Calculated properties

Calculations on AlB₅P₆ [Amm2] with TPSS (remark: doubtful: it includes the strain energy of another functional's geometry) yield a formation energy per atom of 0.10 eV per atom.
With revTPSS, we obtain for SbFeO3 [R3m] a formation energy per atom of -1.25 eV per atom.
Calculations on PtNiS₂ [R3m] with MACE-MPA-0 (machine-learned potential) (remark: doubtful: it includes the strain energy of another functional's geometry) yield a formation energy per atom of -0.18 eV per atom.
Calculations on Na2SnCl6 [P4/mnc] with MACE-MPA-0 (machine-learned potential) yield a formation energy per atom of -1.44 eV per atom.
With PBE+rVV10L, we obtain for Sr₂PbTiO₆ [P4mm] a formation energy per atom of -2.45 eV per atom.
Calculations on Cs3AuS [P63/mmc] with DFT-PBE (remark: doubtful: it includes the strain energy of another functional's geometry) yield a formation energy per atom of -0.64 eV per atom.
With DFT-PBEsol, we obtain for KYAg₈ [C2/m] (remark: doubtful: it includes the strain energy of another functional's geometry) a formation energy per atom of 0.06 eV per atom.
Calculations on ScTaV₄ [F4̄3m] with DFT-PBEsol (remark: doubtful: it includes the strain energy of another functional's geometry) yield a formation energy per atom of 0.14 eV per atom.